Simulation summary

## BaSnO3 (space group Pm-3m), cubic perovskite, uniaxial tension along [111], lateral stresses relaxed
r2SCAN results
elastic modulus E in the small-strain limit: 256 GPa

## MgAl2O4 (space group Fd-3m), spinel-type structure, tensile loading in the [111] direction, remaining stresses relaxed to zero
r2SCAN results
elastic modulus E in the small-strain limit: 373 GPa

## RuSi (space group Pm-3m), tensile loading in the [210] direction, uniaxial stress state
r2SCAN results
elastic modulus E in the small-strain limit: 294 GPa

## Al3Sc (space group Pm-3m), L1_2 structure, uniaxial compression along [100], all other stress components relaxed
r2SCAN results
elastic modulus E in the small-strain limit: 193 GPa

## SnS2 (space group P-3m1), 1T polytype, uniaxial tension along [10-10], all other stress components relaxed
r2SCAN+rVV10 results
elastic modulus E in the small-strain limit: 123 GPa

## GaSb (space group F-43m), in compression along [100], other stresses relaxed
r2SCAN results
elastic modulus E in the small-strain limit: 64 GPa

## Ni2Al3 (space group P-3m1), D5₁₃ structure, uniaxial tension along [10-10], all other stress components relaxed
r2SCAN results
elastic modulus E in the small-strain limit: 238 GPa

## PtAl2 (space group Fm-3m), fluorite structure, uniaxial tension along [211], all other stress components relaxed
r2SCAN results
elastic modulus E in the small-strain limit: 124 GPa